1. hydroxylated m-ZrO2(-111) with 4.5 bridging OH/nm², reaction Si(nPr)(OMe)3 → Si(nPr)(OMe)2* + OMe* (with one of the surface's OH pulled off it and onto the Si; Si(nPr)(OMe)3 = trimethoxy(propyl)silane), A = 1.33 nm² per cell: ωB97M-V//r2SCAN+rVV10 (remark: r2SCAN+rVV10 missed its lab check on barriers; a higher saddle may lie on the way) TS energy relative to separated reactants -1.78 eV
2. bare TiN(100), reaction [C8H18O3P]* + Mo(CO)6 → [C8H18O3P]Mo(CO)5* + CO at a full inhibitor layer of octylphosphonic acid (bound by OctPO3H2 → PC8H18O3* + ½ H2; 5.0 per nm²), 1.78 nm² cell: r2SCAN+rVV10 (remark: not checked against measurements; from a constrained structure, not a true saddle) TS energy relative to separated reactants 3.27 eV, transition-state energy relative to the adsorbed state 3.82 eV
3. methylated amorphous SiO2 with 2.8 × 10¹⁴ Si-CH3/cm² and 1.4 × 10¹⁴ OH/cm² (SiOCH model), reaction O-[C3H9Si]* + AlH3(NMe3) → O-AlH2(NMe3)* + [C3H9Si]H (AlH3(NMe3) = trihydrido(trimethylamine)aluminium) at a full inhibitor layer of (dimethylamino)trimethylsilane (bound by SiMe3(NMe2) + H* → SiC3H9* + C2H7N; 0.7 per nm²), A = 1.45 nm² per cell: ωB97M-V//r2SCAN+rVV10 (remark: not checked against measurements; an unconfirmed saddle; one patch of a glass that a learned potential made; the slab may have a lower form) TS energy relative to separated reactants 0.22 eV, transition-state energy relative to the adsorbed state 0.81 eV
4. amorphous HfO2 with 6.7 OH per nm², reaction Hf(NMe2)4 → HfC8H24N4(H)* (in which the surface's O-H bond parts, with what it took from the surface in brackets; Hf(NMe2)4 = tetrakis(dimethylamido)hafnium) at a full inhibitor layer of phenylphosphonic acid (bound by PhPO3H2 + OH* → PC6H5O3* + H* + H2O; 3.3 per nm²), 1.19 nm² cell: ωB97M-V//r2SCAN+rVV10 (remark: not checked against measurements; one patch of a glass that a learned potential made) TS energy relative to separated reactants 0.10 eV, transition-state energy relative to the adsorbed state 1.28 eV, reaction energy from the separated reactants to the adsorbed products -0.66 eV
5. amorphous Al2O3 bearing 7.2 fluorine atoms per square nanometer, reaction [C6H6N]H* + Hf(NMe2)4 → [C6H6N]Hf(NMe2)3* + HNMe2 (Hf(NMe2)4 = tetrakis(dimethylamido)hafnium) at a full inhibitor layer of aniline (bound by aniline → aniline*; 0.9 per nm²), A = 1.11 nm² per cell: rev-vdW-DF2//r2SCAN+rVV10 (remark: not checked against measurements; an unconfirmed saddle; one patch of a glass that a learned potential made; the slab has a lower form) TS energy relative to separated reactants -0.84 eV, transition-state energy relative to the adsorbed state 0.38 eV
6. clean Co(0001), reaction [C4H9S]* + CoCp2 → C5H5* + [C4H9S]Co(C5H5) (CoCp2 = bis(cyclopentadienyl)cobalt) at a full inhibitor layer of butanethiol (bound by BuSH → C4H9S* + ½ H2; 6.1 per nm²), A = 1.47 nm² per cell: optB88-vdW//r2SCAN+rVV10 (remark: not checked against measurements; a structure isn't fully relaxed; an inhibitor lifts off the surface, over an unknown barrier; from a constrained structure, not a true saddle) TS energy relative to separated reactants 4.29 eV
7. clean Cu(111), reaction Mn(EtCp)2 → Mn(EtCp)* + EtCp* (Mn(EtCp)2 = bis(ethylcyclopentadienyl)manganese), A = 0.88 nm² per cell: RPBE//r2SCAN+rVV10 (remark: r2SCAN+rVV10 missed its lab check on barriers; crowded by its periodic images; the gas's spin state is unsure) TS energy relative to separated reactants 1.18 eV
8. amorphous InGaZnO4 with 6.9 OH per nm², reaction [C6H6N]* + Ru(tmm)(CO)3 → [C6H6N]Ru(tmm)(CO)2* + CO (Ru(tmm)(CO)3 = tricarbonyl(trimethylenemethane)ruthenium) at a full inhibitor layer of aniline (bound by aniline + OH* → C6H6N* + H2O; 4.3 per nm²), 1.16 nm² cell: rev-vdW-DF2//r2SCAN+rVV10 (remark: not checked against measurements; from a constrained structure, not a true saddle; one patch of a glass that a learned potential made; the slab has a lower form) TS energy relative to separated reactants 3.54 eV, transition-state energy relative to the adsorbed state 3.99 eV